Simulation summary

[DFT-LDA] cubic Mn3RhN (Pm-3m), at 6 GPa: volume = 9.8 Å³ per atom
[r2SCAN+D3(BJ)] rhombohedral MoSTe (R3m), -2.4% (0001) biaxial strain: volume = 20.5 Å³ per atom
[DFT (PBEsol)] trigonal LaYAl2O6 (P3m1): volume = 11.8 Å³ per atom
[DFT (PBEsol)] trigonal TiNbAlC (P-3m1), under uniaxial strain of -1.2% in the [1-100] direction: volume = 14.0 Å³ per atom
[DFT (PBEsol)] tetragonal Pb2GaBiO6 (P4/mmm): volume = 13.5 Å³ per atom
[PET-MAD-S 1.6 (machine-learned potential)] Ta2NbWAl12 (Pmmm), at 10 GPa: volume = 14.5 Å³ per atom
[PET-OMat-S (machine-learned potential)] monoclinic Co2Ni3CuAl6 (Cm), under uniaxial strain of -3% in the [001] direction: volume = 11.9 Å³ per atom
[DFT (r2SCAN)] tetragonal V2Se5 (I4/mmm): volume = 34.2 Å³ per atom